Computed values

With HSE06, we obtain for V_Ba in BaPd(SO4)2 in No. 12 (remark: further charges may be stable) a (2-/-) defect level above the top of the valence band of 1.40 eV and a (2-/-) defect level below the bottom of the conduction band of 1.93 eV.
With PBE0, we obtain for the (N_O–B_Mg) defect complex in MgO (remark: B_Mg–N_O(+4) has rearranged away from the named sites; B_Mg–N_O(+4) may not be converged) a (0/4+) defect level above the top of the valence band of 1.73 eV.